Calculated properties

Within RPBE-D3//r2SCAN+rVV10, O3 on the pristine TiO2-terminated (001) surface of tetragonal SrTiO3 (non-dissociative adsorption, θ = 0.83 nm⁻²) (remark: the gap nearly closes, so it's sensitive to the cell and method; the real surface's reconstruction is left out) is found to have an adsorption energy (negative if bound) of -0.74 eV.
Within HSE06, Ru migration by the interstitial mechanism in alpha-quartz GeO2 [P3121] (path: the lowest for long-range travel along one line, charge +1) (remark: the supercell may bias an open shell's anisotropy; not checked against measurements) is found to have a lowest principal value of the saddle's elastic dipole less the ground state's orientation average (positive if it expands the crystal) of -0.2 eV, a middle principal value of the saddle's elastic dipole less the ground state's orientation average (positive if it expands the crystal) of 0.9 eV and a highest principal value of the saddle's elastic dipole less the ground state's orientation average (positive if it expands the crystal) of 4.8 eV.
Within r2SCAN, an additional O atom in a-Hf41Si11N48 (in one cell, at the highest saddle of the easiest endless path, with nearby atoms Si 1.90, Hf 2.02, Hf 2.15 Å away) (remark: a learned potential made the glass) is found to have an imaginary vibrational frequency of O in the fixed host (lowest of three modes) of 109 cm⁻¹, a vibrational frequency of O in the fixed host (middle of three modes) of 302 cm⁻¹ and a vibrational frequency of O in the fixed host (highest of three modes) of 532 cm⁻¹.
Within PBEsol, interstitial Au in MgO [Fm-3m] (in the lowest form on its migration path) (remark: not checked against measurements) is found to have a lowest principal value of the elastic dipole (positive if it expands the crystal) (charge +1, Fermi level at the valence band top) of 24.7 eV, a middle principal value of the elastic dipole (positive if it expands the crystal) (charge +1, Fermi level at the valence band top) of 36.1 eV and a highest principal value of the elastic dipole (positive if it expands the crystal) (charge +1, Fermi level at the valence band top) of 43.1 eV.
Within HSE06, Si_C-O_i in 4H-silicon carbide (most favourable atomic arrangement for each defect charge) (remark: not checked against measurements) is found to have a change in formation energy at a hydrostatic volume change of -1.5% (charge 0) of 494 meV, a change in formation energy at a hydrostatic volume change of +1.5% (charge 0) of -484 meV, a change in formation energy at -2% biaxial strain in the (001) plane (charge 0) of 1279 meV, a change in formation energy at -1% strain under uniaxial stress along [100] in the most favourable orientation (charge 0) of 171 meV and a change in formation energy at +1% strain under uniaxial stress along [100] in the most favourable orientation (charge 0) of -318 meV.
A surface S atom (bonded to 3 Zn; accepting an H bond from N, accepting an H bond from S; 2.0 Å below the adsorbate-free surface's top heavy atom) beside reacted NH3 (turned into NH4 (with H from the slab, with no bond to the surface)) on cubic (zinc-blende) ZnS(110) with a 1:1 H2S:top-layer Zn ratio, one third of the H2S split to SH + H (adsorbate coverage of 0.82 per nm²) was studied in r2SCAN+rVV10 (remark: the surface is metastable, as it has a lower form; other products may be lower), where its shortest bond length S-Zn equals 2.29 Å, its longest bond length S-Zn equals 2.37 Å, its hydrogen-bond length from H to its acceptor (accepted from S) equals 2.39 Å and its hydrogen-bond length from H to its acceptor (accepted from N) equals 2.08 Å.
The recoil ejection of HfF2 from the surface of initially bare monoclinic HfO2(-111), then modified (O replaced by 2 F: 0.8 per nm²) (kick along the outward normal to the group HfF2 as a whole with ligands that it shared with its neighbours, which has 5 Hf-O and 3 F-Hf bonds to the surface and whose Hf lies 1.23 Å below the highest atom, 1.31 nm² cell at 0 K) was studied in r2SCAN, where its mean Bader charge of the O bonded to it (before the kick) equals -1.30 e.
Fe diffusion along the Σ7 (321)[-111] symmetric tilt grain boundary in fcc Al was studied in PBEsol (remark: the same calculation in r2SCAN missed its lab check; metastable, as the host can rebuild around the defect), where its segregation energy from its most stable site in bulk Al (negative if bound) equals -1.00 eV.
the reaction NO* → N* + O* on Si/Ti-terminated C54-TiSi2(131) (axes a < b < c) was studied in harmonic transition-state theory on rev-vdW-DF2 (remark: this method missed its lab check on barriers), where its log10 of the forward rate constant in s⁻¹ (200 °C) equals 9.4, its log10 of the forward rate constant in s⁻¹ (300 °C) equals 10.1, its log10 of the forward rate constant in s⁻¹ (400 °C) equals 10.6 and its log10 of the backward rate constant in s⁻¹ (300 °C, per site at unit coverages) equals -17.5.
A C atom (in C8H23N4Ta; bonded to 3 H and N; one of 7 alike) of the adsorbed product of the step O-Ta(NMe2)4* + H → O-Ta(NMe2)3(NMeCH2)* + H2 (earlier: Ta(NMe2)5 binds at O-H and loses NMe2 as HNMe2) on (101) surface of α-cristobalite SiO2 with a single-silanol density of 4.9 nm⁻² (adsorbate coverage of 0.61 per nm²) was studied in r2SCAN+rVV10 (remark: the product may have lower forms), where its shortest bond length C-H equals 1.09 Å, its longest bond length C-H equals 1.10 Å, its bond length C-N equals 1.46 Å and its height above the adsorbate-free surface's top heavy atom equals 2.7 Å.
hydrogen interstitial (H_i) in a-In-Sn-Zn-O with In:Sn:Zn = 1:1:1 (150-atom model no. 4, E_F = E_CBM, chemical potential from ½H2) was studied in HSE06 (relaxed in HSE06) (remark: a learned potential made the glass; not checked against measurements), where its formation energy at the most stable site (charge +1) equals -1.41 eV, its formation energy at the most stable site (charge -1, counting only the hydride at -1) equals 1.09 eV and its formation energy at the most stable site (charge -1, as a hydroxyl beside two trapped electrons) equals 0.11 eV.
Within rev-vdW-DF2, an ordered monolayer of the phosphonic acid C12H24F3O3P (R-PO(OH)2 → RPO3H* + H*, R = 12,12,12-trifluorododecyl, H* on a surface anion) on clean wz-ZnO(10-10) surface (molecular coverage 2.98 nm⁻², 1 per periodic cell) is found to have a number of gauche bonds in the tails of 0 per cell, a mean number of bonds to the surface of 2 per molecule and a mean bond length from the molecule's O to the surface's Zn of 1.95 Å.
planar-constrained hexagonal h-Zn0.67Mg0.33O doped with Sn on 4.17% of cation sites and charge-balanced by 4.17% cation vacancies (stress-free, Zn28Mg16Sn2O48 SQS supercell, one configuration) was studied in r2SCAN (remark: not checked against measurements), where its lattice constant a equals 3.457 Å and its lattice constant c equals 4.373 Å.
Within r2SCAN with HSE06 band edges, a Ta_In center in ordered In0.25Al0.75As [P-43m, no. 215] (atomically ordered alloy) is found to have a highest stable charge of 2 e and a lowest stable charge of 0.00 e.
The etch step (*N)2SiCl2 + HF(g) → (*N)SiCl2F + *NH (HF breaking the Si-N back bond; once the site has reacted with 1 HCl; the site also has a dative bond to *NH2) on β-Si3N4(0001) with 6.0 Cl and 6.0 NH per nm² (1.50 nm² cell) was studied in HSE06-D3(BJ)//r2SCAN+rVV10 with a CCSD(T) cluster correction (remark: r2SCAN+rVV10 missed its lab check on barriers; a barrierless path may exist; includes the relief of any strain from the step before), where its activation barrier (from the adsorbed state) equals 0.54 eV, its transition-state energy (relative to the separated reactants) equals 0.75 eV and its overall barrier (largest rise from any state to a later one) equals 0.75 eV.
An In atom (neighbours O at 2.11, 2.12, 2.14, 2.18 and 2.24 Å; nearest metal Zn at 3.13 Å; 2.67 Å from the defect) at interstitial H (charge +1; as a hydroxyl; nearest metals Zn at 2.4 Å, Zn at 2.4 Å, Zn at 2.4 Å, Zn at 2.6 Å and In at 2.7 Å) in amorphous In-Ga-Zn oxide (In:Ga:Zn = 1:1:4) was studied in HSE06 ΔSCF on r2SCAN geometries (remark: not checked against measurements; a learned potential made the glass; includes a lasting rearrangement of the glass; without the cell's charged background, about 0.2 eV higher per unit of positive charge), where its core-level In 3d binding-energy shift (relative to its element's mean in the defect-free film) equals 0.30 eV.